Calculations on a 2D slab of ordered InSe<sub>0.5</sub>S<sub>0.5</sub> (Cm) (1 layer thick) with r²SCAN+D3(BJ) yield a cleavage energy of 0.4 J m-2.
With LDA+SOC, we obtain for P substituting for Se in PtSeTe (P3m1) (16.7% P) a density of states within about 0.4 eV of the Fermi energy of 0.307 states/eV per atom.
With DFT-PBEsol, we obtain for a (11-20)-oriented surface of Ca<sub>2</sub>NBr (R-3m) (3.7-Å-thick slab) a valence band maximum below the vacuum level of 3.0 eV.
Calculations on Cu substituting for Fe in C15 LuFe2 (Fd-3m) (25% Cu) with DFT-PBE yield a lattice parameter along the a axis of 7.206 Å, an average distance from the dopant site to its 6 nearest neighbors of 2.583 Å and a relative change in mean atomic volume of 2.396 %.
With vdW-DF-cx, we obtain for a 2D slab of ordered WSe<sub>1.5</sub>Te<sub>0.5</sub> (C2/m) (1 layer thick) a direction-averaged hole mass m<sub>h</sub> (harmonic mean) of 0.507 m_e.
Calculations on a sheet of GeSb2Te4 (R3m) (1 layer) with PET-OMat-S (machine-learned potential) (remark: doubtful: it includes the strain energy of another functional's geometry) yield a formation energy from the elements of -0.1 eV atom⁻¹.
Calculations on Ga<sub>4</sub>PAs<sub>2</sub>Sb (Pm) with DFT-PBE yield a formation energy from the elements of -0.3 eV atom⁻¹.
With PBEsol+D3(BJ), we obtain for bismuth incorporated on the silicon sublattice (site 2 of 2) in ordered Ge<sub>0.25</sub>Si<sub>0.75</sub>O<sub>2</sub> (P2/m) (1 out of 12) a total spin moment m<sub>s</sub> of the cell of 1 Bohr magnetons and a largest local magnetic moment (spin contribution) of 0.244 Bohr magnetons.
Calculations on the (11-20) surface of Ga2NAs (R3m) (3.6 Å film) with DFT-PBEsol yield a surface energy γ of 0.3 J m-2.
With vdW-DF-cx, we obtain for a (110)-oriented surface of zinc-blende Sn<sub>0.5</sub>Ge<sub>0.5</sub> (slab thickness 8.7 Å, H-passivated) an EA of 3.9 eV.
Calculations on the (10-10) surface of wurtzite ZnS (P63mc) (6.7 Å film) with Stillinger-Weber (force field) yield a surface energy γ of 1.0 J m-2.
With PBE+U, we obtain for a 2D slab of Cr<sub>4</sub>O<sub>4</sub>Br<sub>3</sub>Cl a net magnetization of 1.0 μB/atom.
Calculations on PdCo<sub>3</sub> (Imm2) with DFT (LDA) (remark: doubtful: it includes the strain energy of another functional's geometry) yield a formation energy from the elements of 0.1 eV atom⁻¹.
With DFT (LDA), we obtain for Si<sub>6</sub>C<sub>5</sub>Ge (Pmm2) a density of states within about 0.4 eV of the Fermi energy of 0.080 states/eV per atom.
With AM05, we obtain for In5GaSb3As3 (Cm) a formation energy from the elements of -0.2 eV atom⁻¹.
With r²SCAN+rVV10, we obtain for CrLi<sub>2</sub>O<sub>4</sub> (Cmcm) a calculated maximum bandgap in the neighbourhood of the Fermi energy of 2.741 eV and a calculated energy separation between the highest filled and lowest empty states of 2.741 eV.
With WC, we obtain for D0a Ni<sub>3</sub>Nb a density of states within about 0.2 eV of the Fermi energy of 0.658 states/eV per atom.
With DFT-PBE, we obtain for zirconium incorporated on the titanium sublattice (next to 6 N) in Ti<sub>3</sub>CN<sub>2</sub> (P-3m1) (1 out of 12) a density of states within about 0.4 eV of the Fermi energy of 0.373 states/eV per atom.
Calculations on a nanosheet of GeBiSbTe4 (R3m) (1 monolayer) with rev-vdW-DF2 yield a formation energy from the elements of -0.1 eV atom⁻¹.
With DFT-PBEsol, we obtain for a (100)-oriented surface of SiO<sub>2</sub> (I4<sub>1</sub>/amd) (3.5-Å-thick slab) a surface energy γ of 1.0 J m-2. When SiO2 (phase not stated) is measured, the mean surface energy is 0.307 J/m² (silica).
Calculations on the (110) surface of B2 RuAl (Pm-3m) (12.6 Å film) with DFT-r2SCAN yield a density of states within about 0.2 eV of the Fermi energy of 0.845 states/eV per atom.
With DFT-PBEsol, we obtain for a (11-20)-oriented surface of NiAs-type TiAs (P6<sub>3</sub>/mmc) (9.0-Å-thick slab) an average nearest-neighbor distance ⟨d<sub>NN</sub>⟩ of 2.511 Å, a vertical distance between the film's topmost and bottommost nuclei of 7.468 Å and a shortest interatomic distance of 2.463 Å.
Calculations on a (100)-oriented surface of Cs<sub>2</sub>S<sub>3</sub> (Cmc2<sub>1</sub>) (15.7-Å-thick slab) with vdW-DF-C09 (remark: doubtful: it includes the strain energy of another functional's geometry) yield a surface energy γ of 0.3 J m-2.
With MACE-MPA-0 (machine-learned potential), we obtain for InAuTe<sub>2</sub> (P3m1) a formation energy from the elements of -0.2 eV atom⁻¹.
With DFT (LDA), we obtain for a (111)-oriented surface of InPd<sub>3</sub> (Pm-3m) (4.5-Å-thick slab) a surface energy γ of 1.6 J m-2.
Calculations on the (001) surface of Sr (Fm-3m) (15.0 Å film) with DFT-PBE yield a workfunction of 2.5 eV. As measured, Sr (Fm-3m) has a work function of 2.74 eV (mean of literature values, surface cleanliness less certain).
With DFT-PBEsol, we obtain for tin incorporated on the aluminum sublattice in AlMoSi (P3<sub>2</sub>12) (1 out of 9) a density of states within about 0.4 eV of the Fermi energy of 0.458 states/eV per atom.
With DFT-PBE, we obtain for a (110)-oriented surface of thortveitite-type Mg<sub>2</sub>As<sub>2</sub>O<sub>7</sub> (C2/m) (10.3-Å-thick slab) a valence band maximum below the vacuum level of 7.6 eV.
With DFT (LDA), we obtain for a neutral W vacancy in WMoN2 (Pmm2) (32-atom cell) a density of states within about 0.4 eV of the Fermi energy of 0.435 states/eV per atom.
With DFT-r2SCAN, we obtain for a (010)-oriented surface of InSn (C2/m) (10.1-Å-thick slab) a surface energy γ of 0.4 J m-2.
Calculations on a (10-10)-oriented surface of ZrN (P6<sub>3</sub>/mmc) (5.5-Å-thick slab) with rev-vdW-DF2 yield a density of states within about 0.2 eV of the Fermi energy of 0.401 states/eV per atom.
Calculations on a (10-10)-oriented surface of wurtzite ZnO (8.5-Å-thick slab) with DFT-PBE yield a calculated energy band gap of 1.0 eV. Experimentally, bulk ZnO (P63mc) has a band gap of 3.2 eV (bulk).